Computed values

compound	case	functional	remark	EB(Pt 4f7/2) (EF = 0, calibrated to one experimental line) [eV]	ΔBE(Pt 4f7/2) vs. the substrate peak [eV]
uncovered (111) face of platinum	surface Pt atom (bonded to 9 Pt, and to C and Co of the adsorbate; 0.3 Å above the adsorbate-free surface's top heavy atom) beside the adsorbed product of the step CoCp(CO)2 → Co(C5H5)(CO)* + CO*, coverage 0.94 per nm²	PBEsol ΔSCF on r2SCAN+rVV10 geometries	its lab check passed, but had no case like this; not fully relaxed in its magnetic state; the product may have lower forms	71.52	0.45